Calculated properties

We ran hybrid DFT (HSE06) on tellurium incorporated on the sulfur sublattice in Mg₃CdS₄ (space group P4̄3m, cubic) (on 1 of 16 sublattice sites) and found that its substitutional energy is 1.20 eV. When Ag₂CuInS₄ (space group I4̄, tetragonal) is calculated with r2SCAN+D3(BJ)-ATM (remark: doubtful: it includes the strain energy of another functional's geometry), the heat of formation is -0.35 eV atom⁻¹. We ran hybrid DFT (HSE06) on a neutral molybdenum-site vacancy in Ta₂MoN₃ (space group P6̄m2, hexagonal) (24-atom cell, μ_i = μ_i(pure element)) (remark: doubtful: it includes the strain energy of another functional's geometry) and found that its defect formation enthalpy ΔH_f is 0.85 eV. When Zn₃Se₂Te(101̄0) (space group P6₃mc, hexagonal) (slab thickness = 10.6 Å) is calculated with DFT-LDA, the IP is 5.32 eV. We ran DFT (r2SCAN) on titanium incorporated on the scandium sublattice (6-fold site) in Sc₂Ir (space group Fd3̄m, cubic) (on 1 of 16 sublattice sites) and found that its substitutional energy is -0.25 eV. We ran SevenNet-0 (machine-learned potential) on YSc₃Al₄O₁₂ (space group Pm, monoclinic) and found that its bulk modulus is 203 GPa. When a neutral Fe vacancy in FeRh4CuGa2 (space group P4/mmm) (32-atom cell) is calculated with PBEsol+DMFT, the largest screened d-shell local moment in the paramagnetic phase is 2.967 Bohr magnetons and the largest instantaneous d-shell moment m_inst is 3.105 Bohr magnetons. We ran vdW-DF-C09 on a neutral Y vacancy in Ca2YCu2 (space group P4/mbm) (30-atom cell) and found that its DOS within ~0.4 eV of E_F is 0.762 states/eV per atom. We ran HSE06+D3(BJ) on antimony incorporated on the sulfur sublattice (site 3 of 3) in In₇GaSe₅S₃ (space group P3m1, trigonal) (on 1 of 12 sublattice sites) and found that its calculated largest spacing between adjacent energy levels near the Fermi level is 0.357 eV, its calculated energy gap between occupied and unoccupied states is 0.137 eV, its cell spin magnetic moment is 1 Bohr magnetons and its maximum site-projected spin moment is 0.240 Bohr magnetons. We ran DFT (r2SCAN) on a neutral iron-site vacancy in Y₃Fe₂Co₆Ni (space group C2/m, monoclinic) (periodic cell with 36 atoms) and found that its DOS within ~0.4 eV of E_F is 0.800 states/eV per atom, its spin polarization ratio near the Fermi energy is -49.85 %, its cell spin magnetic moment is 36.6 Bohr magnetons and its maximum site-projected spin moment is 2.895 Bohr magnetons. When bismuth incorporated on the tin sublattice in SnPt₄Se₁₀ (space group P3̄m1, trigonal) (on 1 of 4 sublattice sites) is calculated with HSE06+D3(BJ), the DOS within ~0.4 eV of E_F is 0.109 states/eV per atom. We ran DFT (PBEsol) on Nb₄CrFeB₄ (space group P4/m, tetragonal) and found that its DOS within ~0.4 eV of E_F is 0.430 states/eV per atom, its spin polarization ratio near the Fermi energy is 19.08 %, its highest phonon frequency at q = 0 for the cell used in the calculation is 707.6 cm-1, its maximum site-projected spin moment is 1.681 Bohr magnetons, its orbital magnetic moment of the most magnetic element is 0.053 Bohr magnetons and its mixing energy relative to Nb₂FeB₂ and Nb₂CrB₂ in the P4/mbm structure is -3.675 meV atom⁻¹. When LiAg₃Cu₂P₂S₈ (space group C2, monoclinic) is calculated with DFT (PBEsol), the volume per atom is 18.9 Å^3/atom. When Ag₄CdHgSn₂S₄Se₄ (space group P1, triclinic) is calculated with hybrid DFT (HSE06), the ρ is 5.591 g/cc, the avg. NN distance r_NN is 2.505 Å, the lattice constant a is 7.383 Å, the lattice parameter b is 7.415 Å, the unit-cell parameter c is 8.322 Å and the average distance from Cd to its 4 nearest neighbors is 2.628 Å. We ran DFT (PBEsol) on a neutral Ni vacancy (8-fold site) in TiNi3Si4 (space group Pmc21) (32-atom cell) and found that its DOS within ~0.4 eV of E_F is 0.446 states/eV per atom. We ran MACE-MPA-0 (machine-learned potential) on VFeGa (space group I4mm, tetragonal) (remark: without LO-TO splitting) and found that its highest Γ-point phonon frequency is 270 cm-1.